Simulation summary

amorphous 4:1:1 indium-gallium-zinc oxide, O atom (neighbours Ga at 1.95 Å (which has 4 O), Zn at 1.99 Å (4 O), In at 2.22 Å (4 O), In at 2.27 Å (6 O); 2.79 Å from the defect) at an O vacancy (charge +1; the missing O was bonded to 4 In; nearest metals In at 1.8 Å, In at 2.1 Å, In at 2.2 Å, In at 2.6 Å and In at 3.6 Å); DFT-r2SCAN (remark: not checked against measurements; a learned potential made the glass; this form is never the stable one in HSE06); ¹⁷O isotropic hyperfine coupling constant: -58.5 MHz; smallest-magnitude principal value of the ¹⁷O hyperfine tensor: -45.4 MHz; principal ¹⁷O HFCC (middle in magnitude): -45.6 MHz; ¹⁷O hyperfine tensor eigenvalue of greatest magnitude: -84.7 MHz
free pair of neutral germanium and zirconium atoms, b = 0 trajectory on the lowest electronic state found, as a function of relative translational energy; scalar-relativistic MP2 (remark: not checked against measurements); apsis of the collision at 1 eV: 1.857 Å; apsis of the collision at 3 eV: 1.764 Å; apsis of the collision at 10 eV: 1.598 Å; apsis of the collision at 100 eV: 1.092 Å; apsis of the collision at 300 eV: 0.841 Å; apsis of the collision at 1000 eV: 0.615 Å